Simulation summary

[r2SCAN with semicore states] a-InGaZnO4 model prepared by cooling at 270 K/ps, O atom (bonded to 2 In and 1 Ga at 1.81 to 2.09 Å), sample 4, generated by quenching, no defect introduced (remark: such values missed their lab check; a learned potential made the glass): quadrupole coupling C_Q of ¹⁷O = 4.43 MHz